Simulation summary

r²SCAN run on W2Mo (space group Fd-3m), (311) surface, slab: large finished: adsorption energy of H2O by r2SCAN = -1.31 eV, adsorption energy of NH3 by r2SCAN = -1.75 eV, adsorption energy of H2O less that of NH3 by r2SCAN = 0.43 eV